Within GGA-PBEsol, orthorhombic Ta2WCN2 [Amm2] ((100) in-plane biaxial strain of +2.4%) is found to have a volume of 11 Å³/atom.
A sheet of HfSeO was studied in HSE06@PBE (remark: doubtful), where its electron affinity equals 2.0 eV.
Within WC, In2Ga2As3Sb [R3m] (-0.75% uniaxial strain along [0001]) is found to have a volume of 27 Å³/atom.
rhombohedral indium gallium aluminum antimonide (In2GaAlSb4) [R3m] was studied in PET-OMat-S (machine-learned potential), where its lowest optical phonon at the zone centre (negative if imaginary) equals 28.00 cm⁻¹.
monoclinic CoNiGeSi [P21/m] was studied in GGA-PBE, where its volume equals 13 Å³/atom.
A sheet of ScNbN2Br2 was studied in HSE06, where its theoretical smallest direct gap equals 1.644 eV.
trigonal holmium oxysulfide [P-3m1] was studied in rSCAN, where its magnetic moment equals 1.6 μB/atom.
fluorite-type cobalt disilicide [Fm-3m] ((111) in-plane biaxial strain of -1%) was studied in GFN1-xTB (tight binding), where its energy relative to the unstrained cell equals 1.875 meV/atom and its mean in-plane stress, positive in tension equals -2.313 GPa.
tetragonal ordered Cd0.25Hg0.75Br2 [P-42m] was studied in PBE+D3(BJ), where its lattice constant a equals 5.912 Å, its lattice constant c equals 11.40 Å, its density equals 5.640 g/cm³, its mean distance to the nearest neighbour equals 2.652 Å, its shortest distance from Br to its first shell of neighbours equals 2.633 Å and its longest distance from Br to its first shell of neighbours equals 2.668 Å.
Within MACE-MPA-0 (machine-learned potential), Al2O2Te [I4/mmm] (remark: without LO-TO splitting) is found to have a highest zone-center phonon of 613 cm-1.
Within LDA, tetragonal cesium niobium oxide (Cs3NbO8) [I-42m] is found to have a theoretical band gap of 2.7 eV.
orthorhombic barium strontium zirconium oxide (BaSrZr2O6) [Pmm2] (uniaxial strain ∥ [100]: -1%) was studied in PET-OMat-S (machine-learned potential), where its volume equals 15 Å³/atom.